With DFT (PBEsol), we obtain for Na₂NiGeO₄ (space group P3̄m1) an average volume per atom of 12.7 Å³ per atom.
Calculations on IrAl (space group Pnma) with PET-OMAD-S (machine-learned potential) yield an average volume per atom of 14.4 Å³ per atom.
With DFT (PBE), we obtain for Au₂PTe₃I₂ (space group Pm) (under biaxial strain of +2% in the (001) plane) an average volume per atom of 31.1 Å³ per atom.
Calculations on Ga4Sb3As (space group P-43m) with PET-MAD-S 1.6 (machine-learned potential) yield an average volume per atom of 27.3 Å³ per atom.